Calculated properties

Q: What does r2SCAN on HSE06 geometries give for a vacancy of O next to interstitial H in α-Al2O3 [R-3c] (charge 0, spin 1/2, about C1 symmetry, nucleus: Al with 1 H at 1.65 Å and 5 O at 1.85 to 2.00 Å, 3.43 Å from the atom with the most spin) (remark: this charge is never the stable one)?
A: The ²⁷Al nuclear quadrupole coupling constant (NQCC) is -6.02 MHz and the net unpaired spin inside the atomic Voronoi polyhedron is 0.044 electrons.

Q: What does r2SCAN on HSE06 geometries give for P_Al in AlN (charge -3, spin 1/2, about C1 symmetry, nucleus: Al with 4 N at 1.82 to 1.89 Å, 3.13 Å from the atom with the most spin) (remark: this charge is never the stable one)?
A: The ²⁷Al nuclear quadrupole coupling constant (NQCC) is -3.49 MHz and the net unpaired spin inside the atomic Voronoi polyhedron is 0.010 electrons.